## SnSiO4 [I41/amd], (110) surface, 9.3 Å film
MACE-MPA-0 (machine-learned potential) results
specific surface energy: 0.96 J m⁻²

## CoNi4Al5 [P4/m], (110)-oriented surface, 13.7 Å thick
EAM (force field) results
specific surface energy: 2.49 J m⁻²

## WMoGeSi3 [Amm2], (010) surface, 6.8 Å film
RPBE results
remark: doubtful: it includes the strain energy of another functional's geometry
specific surface energy: 1.96 J m⁻²

## hexagonal Na3P [P6_3/mmc], (0001)-oriented surface, 8.8 Å thick
DFT-r2SCAN results
remark: doubtful: it includes the strain energy of another functional's geometry
specific surface energy: 0.38 J m⁻²

## CoTi [Pm-3m], (110)-oriented surface, 12.5 Å thick
PET-OMat-S (machine-learned potential) results
specific surface energy: 1.71 J m⁻²

## ordered Hf0.5Zr0.5O2 [P2_1/m], (010)-oriented surface, 3.6 Å thick
SevenNet-0 (machine-learned potential) results
specific surface energy: 0.85 J m⁻²

## gamma′-Ni3Al [Pm-3m], (111)-oriented surface, 8.1 Å thick
SevenNet-l3i5 (machine-learned potential) results
specific surface energy: 1.95 J m⁻²

## TiPtSi2 [Pmc2_1], (010)-oriented surface, 14.0 Å thick
DFT-PBE results
specific surface energy: 1.29 J m⁻²

## ZrTi5N6 [C2/m], (100)-oriented surface, 12.8 Å thick
DFT (LDA) results
remark: doubtful: it includes the strain energy of another functional's geometry
specific surface energy: 2.02 J m⁻²

## PtF4 [Fdd2], (010) surface, 9.6 Å film
optB88-vdW results
specific surface energy: 1.24 J m⁻²

## SrPtSi [P213], (001) surface, 9.8 Å film
AM05 results
remark: doubtful: it includes the strain energy of another functional's geometry
specific surface energy: 1.32 J m⁻²

## ordered Ge0.5Si0.5O2 [Cmmm], (010)-oriented surface, 9.3 Å thick
DFT-PBE results
specific surface energy: 1.01 J m⁻²

## CrSi2-type HfSn2, (0001)-oriented surface, 7.6 Å thick
DFT-PBE results
remark: doubtful: it includes the strain energy of another functional's geometry
specific surface energy: 1.14 J m⁻²

## β-Si3N4 [P63/m], (0001) surface, 4.4 Å film
PBE+D3(BJ) results
remark: doubtful: it includes the strain energy of another functional's geometry
specific surface energy: 3.14 J m⁻²
experimental value: Si3N4 (phase not stated): mean surface energy 1.8 J/m² (clean powder surface)

## Mn3Ir [P6_3/mmc], (10-10)-oriented surface, 13.4 Å thick
MACE-MPA-0 (machine-learned potential) results
specific surface energy: 2.58 J m⁻²

## Si2CGe [P3m1], (11-20)-oriented surface, 3.4 Å thick
DFT-r2SCAN results
specific surface energy: 0.40 J m⁻²

## ordered In0.8Al0.2Sb [R3m], (11-20)-oriented surface, 6.8 Å thick
PET-OMat-S (machine-learned potential) results
specific surface energy: 0.38 J m⁻²

## zinc-blende InP [F-43m], (110) surface, 10.5 Å film
SevenNet-0+D3(BJ) (machine-learned potential) results
specific surface energy: 0.75 J m⁻²
experimental value: surface energy 0.86 J/m² (single crystal, (110) face, indentation bend fracture)

## TiTaO4 [I4_1md], (110)-oriented surface, 9.5 Å thick
DFT-PBE results
specific surface energy: 0.86 J m⁻²

## NaTl-type LiCd [Fd-3m], (111) surface, 15.3 Å film
LDA (VWN) results
remark: doubtful: it includes the strain energy of another functional's geometry
specific surface energy: 1.31 J m⁻²

## GaSb-I, (110)-oriented surface, 8.6 Å thick
DFT-r2SCAN results
specific surface energy: 0.56 J m⁻²

## ordered W0.6Mo0.4Si2 [Fmmm], (001)-oriented surface, 11.4 Å thick
MACE-MPA-0 (machine-learned potential) results
specific surface energy: 1.96 J m⁻²

## Sr2N [R-3m], (11-20)-oriented surface, 5.7 Å thick
PET-OMAD-S (machine-learned potential) results
specific surface energy: 0.52 J m⁻²

## chalcopyrite AgGaSe2, (110)-oriented surface, 8.4 Å thick
DFT (LDA) results
specific surface energy: 0.44 J m⁻²

## L10 AuCu [P4/mmm], (110) surface, 10.3 Å film
EAM (force field) results
specific surface energy: 1.42 J m⁻²

## ε-Cu3Sb [Pmmn], (100)-oriented surface, 6.4 Å thick
MACE-MPA-0 (machine-learned potential) results
specific surface energy: 0.70 J m⁻²

## Al5InN6 [C2/m], (010)-oriented surface, 4.4 Å thick
DFT-PBEsol results
specific surface energy: 3.65 J m⁻²

## HfN [P6_3/mmc], (10-10)-oriented surface, 8.2 Å thick
DFT-PBE results
specific surface energy: 2.05 J m⁻²

## B11 ZrAg, (100)-oriented surface, 3.4 Å thick
DFT (LDA) results
remark: doubtful: it includes the strain energy of another functional's geometry
specific surface energy: 1.89 J m⁻²

## orthorhombic RuB2, (100)-oriented surface, 8.6 Å thick
optB88-vdW results
remark: doubtful: it includes the strain energy of another functional's geometry
specific surface energy: 2.75 J m⁻²

## M-YTaO4 [C2/c], (010)-oriented surface, 11.1 Å thick
DFT-PBE results
specific surface energy: 1.28 J m⁻²

## Ni2Al5 [R-3m], (11-20)-oriented surface, 5.6 Å thick
EAM (force field) results
specific surface energy: 1.37 J m⁻²